Computed values

According to transition-state theory on rev-vdW-DF2//r2SCAN+rVV10 (no better than guessing on published processes), the initial uptake of trimethylaluminium with no inhibitor on bare Cu(111) versus methylated amorphous SiO2 (a model of SiOCH), with 2.8 Si-CH3 and 1.4 OH per nm² (precursor at 10 Pa) (remark: this method missed its lab check on sticking probabilities; first steps on ideal surfaces, not a film's selectivity; one patch of a glass that a learned potential made; the limits are for a further step that takes 1 s or no time; the slab may have a lower form; this approach missed its lab check on selectivity; uptake on Cu(111) may be too high) has a lower limit of log10 r_uptake(Cu(111)) − log10 r_uptake(SiOCH) at 150 °C of -7.5, a lower limit of log10 r_uptake(Cu(111)) − log10 r_uptake(SiOCH) at 250 °C of -6.5, a lower limit of log10 r_uptake(Cu(111)) − log10 r_uptake(SiOCH) at 350 °C of -5.4, an upper end of the range of log10(rate on Cu(111) / rate on SiOCH) for uptake at 150 °C of 0.1, an upper end of the range of log10(rate on Cu(111) / rate on SiOCH) for uptake at 250 °C of 0.4 and an upper end of the range of log10(rate on Cu(111) / rate on SiOCH) for uptake at 350 °C of 0.7.